We ran r²SCAN on double perovskite La2MgMnO6 (remark: with a line 81% as strong at 576 cm⁻¹) and found that its strongest IR peak wavenumber is 379 cm^-1.
We ran r²SCAN+U on Cu2Mg(PO4)2 (P21/c) and found that its strongest IR peak wavenumber is 1077 cm^-1, its integrated intensity of the strongest infrared band is 2152 km/mol per formula unit, its total IR intensity per unit volume is 53.41 km/mol per Å³, its fraction of the total IR intensity in the strongest line is 26 % and its maximum zone-center phonon frequency without the nonanalytic correction is 1129 cm^-1.
When CuNiMnO4 (P4322) is calculated with r²SCAN+U, the strongest IR peak wavenumber is 516 cm^-1, the integrated intensity of the strongest infrared band is 1226 km/mol per formula unit, the total IR intensity per unit volume is 77.57 km/mol per Å³, the fraction of the total IR intensity in the strongest line is 22 % and the maximum zone-center phonon frequency without the nonanalytic correction is 681 cm^-1.
We ran r²SCAN+rVV10 on ordered AgInTe0.5Se1.5 (C2) (remark: with a line 92% as strong at 208 cm⁻¹) and found that its strongest IR peak wavenumber is 192 cm^-1.
We ran r²SCAN+U on melilite-type Ba2CuGe2O7 (remark: with a line 90% as strong at 697 cm⁻¹) and found that its strongest IR peak wavenumber is 308 cm^-1.
When BaSr2Y2Cu2PtO10 (C2/m) is calculated with r²SCAN+U (remark: with a line 88% as strong at 306 cm⁻¹), the strongest IR peak wavenumber is 564 cm^-1.
When Sb4S3 (Pnma) is calculated with r²SCAN+D4 (remark: with a line 95% as strong at 334 cm⁻¹), the strongest IR peak wavenumber is 283 cm^-1.
When CuV2(PO4)3 (C2) is calculated with r²SCAN+U (remark: with a line 96% as strong at 936 cm⁻¹), the strongest IR peak wavenumber is 974 cm^-1.
We ran r²SCAN on BaCuInF7 (C2/c) (remark: with a line 97% as strong at 371 cm⁻¹) and found that its strongest IR peak wavenumber is 516 cm^-1.
We ran r²SCAN+U on Li4Mn3Ti2O10 (P-1) (remark: with a line 81% as strong at 350 cm⁻¹) and found that its strongest IR peak wavenumber is 464 cm^-1.
When Cu(IO3)2 (P21) is calculated with r²SCAN+U (remark: with a line 83% as strong at 694 cm⁻¹), the strongest IR peak wavenumber is 722 cm^-1.
When Sr2FeTaO6 (P21/c) is calculated with r²SCAN (remark: with a line 90% as strong at 185 cm⁻¹), the strongest IR peak wavenumber is 198 cm^-1.